Compound & Space group & Theory & Result & experimental value \\
\hline
NiPS3 & C2/m & HSE06 hybrid DFT & theoretical band gap 2.97 eV & band gap = 1.6 eV (monoclinic, approximate) \\
NiLi₃OF₃ & P4/mmm, No. 123 & r2SCAN+U fit to orders, Monte Carlo & Néel temperature by the fit to orders 141 K & - \\
TiThO₄ & I4₁/amd, No. 141 & G0W0 with the Bethe-Salpeter equation (from r2SCAN) & energy of the lowest direct exciton by G0W0 and the Bethe-Salpeter equation 5.48 eV; theoretical binding energy of the exciton that the optical gap counts 0.90 eV & - \\
TlYb2AsTe4 & Cmm2 & r2SCAN meta-GGA & shear modulus 22 GPa; Young's modulus 55 GPa & - \\
clathrate-I Cu₃Ba₄Ge₂₀ & - & r2SCAN meta-GGA & density 5.97 g/cm³; energy above competing phases -39 meV/atom; cohesive energy 3.93 eV/atom; states at Fermi level 0.31 per eV per atom & - \\
OsSc₄C₄ & Pmmm, No. 47 & r2SCAN meta-GGA & volume 13.1 Å³/atom & - \\
Al2O2ClF & P-1 & r2SCAN+rVV10 & net moment 0.00 μB/atom & - \\
Ni₂Si & P6̄2m, No. 189 & the RPA on formation and cohesion (on PBEsol's orbitals) & formation energy by the RPA -0.45 eV per atom & Ni2Si (orthorhombic, Pnma): formation enthalpy = -34.1 kcal/mol (298 K) \\